Computed values

ZnV2O6 (Pbcn)
functional: DFT-r2SCAN
electron mass (along b): 3.8 m_e
electron mass (along c): 3.9 m_e
electron mass (along a): 8.6 m_e

Be2K4Cs2O5 (C2/m)
functional: DFT-r2SCAN
nearest neighbours (Be–O): 1.57 Å
nearest neighbours (K–O): 2.60 Å
nearest neighbours (Cs–O): 2.98 Å